First-principles data

At the r²SCAN level, the (11-20) surface of GaAl2B2As5 (R3m) (5.6 Å film) shows a mean distance to the nearest neighbour of 2.194 Å, a distance between the film's outermost nuclei of 4.636 Å and a shortest distance between two atoms of 1.690 Å.

According to r²SCAN, a (110)-oriented monoclinic Pt₃S₂Se₂Te₂ surface (C2/m) (11.0 Å thick film) has a calculated band gap of 0.00 eV.

According to r²SCAN0, a Ge-for-Si substitution in trigonal Sr₃Fe₃Si₂NbO₁₄ (P321) (sublattice concentration 1/6) (remark: not the ground state) has a calculated widest gap near the Fermi level of 5.103 eV, a calculated gap between filled and empty levels of 5.103 eV, a net spin moment of the cell of 45 μB and a largest spin moment on one atom of 4.242 μB.

At the MACE-MPA-0 (machine-learned potential) level, a Zr-for-Ti substitution (6-fold site) in eta-carbide-type Ti₄Cu₂O (sublattice concentration 1/16) shows a substitution energy of 0.52 eV.